Q: What does PBEsol on HSE06 geometries give for Ag on Zn's site in wurtzite ZnO (space group P63mc) (charge +1, spin 1, about Cs symmetry, nucleus: Zn with 4 O at 1.95 to 2.02 Å, 3.42 Å from the atom with the most spin, mean of 3 alike)?
A: The quadrupole coupling eQVzz/h of ⁶⁷Zn is 9.16 MHz and the net spin on the atom (in its Voronoi cell) is 0.010 electrons.

Task: estimate the a collision-limit estimate on ωB97M(2)//PBE0-D3(BJ) with Lindemann falloff result for the gas-phase reaction HfI4 → HfI3 + I (remark: not checked against measurements).
Answer: log10 of an upper bound on the rate constant in s⁻¹ (300 °C, in 100 Pa of N2) -16.1

Task: estimate the HSE06 ΔSCF on r2SCAN geometries result for an In atom (neighbours O at 2.08, 2.13, 2.22 and 2.22 Å; H at 1.84 Å; nearest metal Zn at 2.97 Å; 1.84 Å from the defect) at an O vacancy holding one H (charge +1; as H on metal; the missing O was bonded to 4 In; nearest metals In at 2.0 Å, In at 2.2 Å, In at 2.8 Å, In at 3.0 Å and In at 3.6 Å) in amorphous ternary oxide containing indium and zinc in a mole ratio of 5 to 1 (remark: not checked against measurements; a learned potential made the glass; without the cell's charged background, about 0.2 eV higher per unit of positive charge).
Answer: core-level In 3d binding-energy shift (relative to its element's mean in the defect-free film) 0.46 eV

Task: estimate the rev-vdW-DF2//r2SCAN+rVV10 result for the etch step *WOCl3 + *Cl → WOCl4(g) (the W is an adatom, and takes Cl from the terrace) on W(110) at a terrace loading of 0.9 Cl/nm² (1.13 nm² cell) (remark: not checked against measurements).
Answer: reaction energy (to the separated products) 5.70 eV, reaction energy (to the adsorbed product in its lowest form found) 1.38 eV and desorption energy of the gaseous product (from its lowest adsorbed form found) 4.31 eV

Q: What does DFT (PBEsol) give for a 6-atom Pt cluster on Al(111) (lowest form found, unreacted with the surface) (remark: the same calculation in r2SCAN+rVV10 missed its lab check; a larger cell may hold a lower, longer shape; rests on an intact structure that is metastable against reacting with the surface; a cluster reacted with the surface in this method)?
A: The binding energy per atom against isolated adatoms (positive if bound) is 0.16 eV, the energy to detach one atom as an isolated adatom is 0.02 eV, the energy per atom relative to the bulk metal is -0.47 eV and the energy to split into adsorbed clusters of 3 and 3 atoms is -0.34 eV.

Task: estimate the optB88-vdW//rev-vdW-DF2 result for H loss from SiHOC(CH₃)(CHC(CH₃)(O))* to form SiOC(CH₃)(CHC(CH₃)(O))* + H* on PtSi(011) (Si-terminated, axis convention b < a < c) (remark: the same calculation in rev-vdW-DF2 missed its lab check).
Answer: activation barrier from the adsorbed reactant 0.62 eV

Task: estimate the r2SCAN-D4//ωB97X-D3(BJ) result for dissociative electron capture by gaseous GeBrI₃ to give GeI₃⁻ and atomic bromine (remark: not checked against measurements).
Answer: thermochemical threshold energy at 0 K -0.79 eV

Q: What does optB86b-vdW on r2SCAN geometries give for Mg at the Al position in nickel monoaluminide (space group #221) (rich limits set by the pure elements or spontaneous vacancies, ignoring other compounds) (remark: not checked against measurements)?
A: The solution energy (Ni-rich, Mg from bulk Mg) is -0.42 eV and the solution energy (Al-rich, Mg from bulk Mg) is 0.65 eV.

Q: What does r2SCAN+rVV10 give for the reaction Ru(EtCp)(dmpd) → C14H19Ru* + H* (by C-H scission; Ru(EtCp)(dmpd) = (2,4-dimethylpentadienyl)(ethylcyclopentadienyl)ruthenium) at a full inhibitor layer of 3-hexyne (bound by hexyne → C6H9* + ½ H2; 3.2 per nm²), less one molecule per cell, on clean Ru(0001) surface (1.57 nm² cell) (remark: an unconfirmed saddle)?
A: The reacting C-H distance at the transition state is 1.55 Å, the reacting H-Ru distance at the transition state is 1.66 Å and the reacting C-Ru distance at the transition state is 2.11 Å.

Q: What does RPBE on r2SCAN geometries give for vacancy-mediated migration of Ag in moly disilicide (space group #139) (on Mo's site, paired with a vacancy of Mo) (remark: not checked against measurements; an upper bound; activation energies built on it missed their lab check)?
A: The migration barrier (within the (001) plane) is 5.98 eV and the upper bound on the migration barrier (in all three dimensions) is 7.08 eV.

Q: What does PBEsol on HSE06 geometries give for an In-site vacancy in indium gallium zinc oxide (space group #10) (Ga and Zn ordered in rows, charge -1, spin 1, on the In site with 6 O at a mean 2.19 Å, about C2h symmetry, nucleus: Zn with 5 O at 1.96 to 2.21 Å, 2.02 Å from the atom with the most spin, mean of 2 alike) (remark: this charge is never the stable one)?
A: The quadrupole coupling eQVzz/h of ⁶⁷Zn is -13.0 MHz and the net spin on the atom (in its Voronoi cell) is 0.046 electrons.

Q: What does LC-ωPBE give for a C dangling bond back-bonded to three Si atoms near the interface of SiO₂ on the polar faces of 4H-SiC (model 4) (0.8 Å into the 4H-SiC from interface 2, the C face, (000-1), of 4H-SiC against SiO2, total charge 0, reaction: C• + H2 → C-H + H) (remark: one path at one site in one model; the same calculation in HSE06 missed its lab check)?
A: The forward barrier is 0.16 eV.

Task: estimate the HSE06 hybrid DFT result for interstitial H near the interface of SiO2 on Si(001) under 1.5% biaxial tension (8.2 Å into the Si from interface 1, bonded to 2 Si at charge +1, bonded to 1 Si at charge -1) (remark: one site in one model; a metastable level; this method missed its lab check).
Answer: transition level above valence band of Si (+1/0) 0.71 eV, transition level below conduction band of Si (+1/0) 0.17 eV, transition level above valence band of amorphous SiO2 (+1/0) 4.21 eV, transition level below conduction band of amorphous SiO2 (+1/0) 3.27 eV, transition level above valence band of Si (0/-1) 0.67 eV and transition level below conduction band of Si (0/-1) 0.21 eV

Q: What does r2SCAN+rVV10 give for h-BN monolayer, free-standing, with a 21.8° tilt grain boundary of 5- and 7-membered rings with like-atom B-B bonds, and one Cd atom (remark: not checked against measurements)?
A: The barrier to pass through the sheet from where it lands (from above) is 7.47 eV and the barrier to pass through the sheet from where it lands (from below) is 7.46 eV.

Q: What does optB88-vdW//rev-vdW-DF2 give for dissociation of adsorbed BH₂OC(CH₃)(CHC(CH₃)(O)) into acac* and BH₂* on Mo(321) (acac: acetylacetonate) (remark: not checked against measurements)?
A: The reaction energy (each species adsorbed separately) is -0.83 eV.

Task: estimate the r2SCAN+rVV10 result for one Ne atom in amorphous SiO2 (at one cell's bottleneck, in a ring of 6 Si and 6 O atoms, centred 2.3 Å from the nearest atom of the undisturbed glass, closest contact Ne to O 2.51 Å) (remark: not checked against measurements; a learned potential made the glass).
Answer: barrier to permeation (highest point of the easiest path through the glass, relative to the free gas) 0.24 eV, barrier to diffusion (highest point of the easiest path through the glass, relative to the lowest site) 0.40 eV and zero-point correction to the barrier to permeation 0.03 eV

Q: What does RPBE give for Cd diffusion along the Σ5 (310)[001] symmetric tilt grain boundary in fcc Cu (remark: the same calculation in r2SCAN missed its lab check)?
A: The energy of the substitutional Cd above the most stable state of Cd there is 0.00 eV, the energy of the pair of substitutional Cd and a vacancy on Cu sites above the most stable state of Cd there is 0.33 eV and the energy of the Cd interstitial or interstitialcy above the most stable state of Cd there is 0.22 eV.

Q: What does PBE0-D3(BJ)//ωB97X-D3(BJ) give for the gas-phase dissociative electron attachment e⁻ + Si(iPr)Cl3 → Si(iPr)Cl2 + Cl⁻ (remark: not checked against measurements)?
A: The thermochemical threshold energy at 0 K is 1.17 eV.

Q: What does PBEsol (partly with r2SCAN force constants) + T-matrix and Boltzmann transport give for a substitutional Br dopant in diamond-cubic germanium (charge +1, no free-carrier scattering, 1e20 defects/cm³) (remark: the same calculation in r2SCAN missed its lab check on dopants that give free carriers; rough, as its electronic state depends on the k-points; the host's gap nearly or wholly closes in this functional)?
A: The reduction of the lattice thermal conductivity at 300 K is 50 % and the added thermal resistivity at 300 K is 20 m K/kW.

Task: estimate the r2SCAN+rVV10 result for layered hexagonal (held flat) AlN with Ca on 25% of the cation sites and Hf on 25% of the cation sites (stress-free, one quasi-random Al24Ca12Hf12N48 cell).
Answer: effective coordination number of Al 4.1, mean bond length of Al 1.979 Å, effective coordination number of Ca 4.7, mean bond length of Ca 2.304 Å, effective coordination number of Hf 4.5 and mean bond length of Hf 2.104 Å

Q: What does B2GP-PLYP-D3(BJ)//ωB97X-D3(BJ) give for cleavage of the As(OH)–H bond in gas-phase AsH(OH) (remark: not checked against measurements)?
A: The bond dissociation energy at 0 K is 2.73 eV.

Q: What does r2SCAN-D4//ωB97X-D3(BJ) give for the gas-phase dissociative ionization e⁻ + InMe2(NCO) → InMe2 + NCO⁺ + 2 e⁻ (remark: not checked against measurements)?
A: The thermochemical threshold energy at 0 K is 15.75 eV.

Task: estimate the scalar-relativistic r2SCAN result for a neutral Ru atom interacting with a neutral I atom in vacuum (lowest electronic state found, classical scattering by the repulsive part of the potential, I striking Ru at rest, by laboratory energy) (remark: not checked against measurements).
Answer: nuclear stopping cross section (at 226 eV) 605 eV Å², nuclear stopping cross section (at 677 eV) 1180 eV Å², nuclear stopping cross section (at 2256 eV) 2180 eV Å² and nuclear stopping cross section (at 6767 eV) 3560 eV Å²

Task: estimate the HSE06 hybrid DFT result for C15 Laves phase TaV₂ (r2SCAN structure).
Answer: ballistic conductance per area (across the (001) plane) 0.680 ×10¹⁵ S/m², ballistic conductance per area (across the (110) plane) 0.705 ×10¹⁵ S/m² and ballistic conductance per area (across the (111) plane) 0.707 ×10¹⁵ S/m²